We ran r2SCAN+D3(BJ) on a 2D sheet of FeOCl-type zirconium nitride iodide (1-layer) and found that its effective mass of electrons is 0.30 m_0.
When O_C (site 3 of 3) in Ti8C5 (space group R-3m, rhombohedral) (1-in-10 replacement) is calculated with r2SCAN, the energy of substitution is -3.99 eV.
When Ga_Ge in WGeSi (space group I4mm, tetragonal) (1-in-9 replacement) is calculated with PBEsol, the unit-cell parameter a is 3.254 Å, the c lattice constant is 8.036 Å, the average distance from the dopant site to its 10 nearest neighbors is 2.675 Å and the volumetric strain based on volume per atom is 0.064 %.
We ran PBE on Na2PtH4 (space group I4/mmm, tetragonal) and found that its effective mass of electrons is 0.55 m_0.